Formula, Space group, Case, Method, Remark, Result
NbMoSSe3, P3m1, "(0001) biaxial strain, ε = +0.5%", PBE+SOC, -, DOS within ~0.2 eV of EF 0.456 states/eV per atom
GaAlO3, Cm, uniaxial strain ε = -1.5% along [001], rev-vdW-DF2, -, directionally averaged hole effective mass (harmonic mean) 3.575 m0
Mg2TiGeO6, R3, -, SevenNet-l3i5+D3(BJ) (machine-learned potential), -, arithmetic mean of the Voigt and Reuss shear moduli 84.04 GPa; VRH Young's modulus 217.3 GPa; C11 325.0 GPa; C12 148.4 GPa; C13 94.94 GPa; C33 266.6 GPa
KTi2TaO6, P4mm, pressurized to 15 GPa, HSE03, not the ground state, net magnetic moment μ 0.19 Bohr magnetons per atom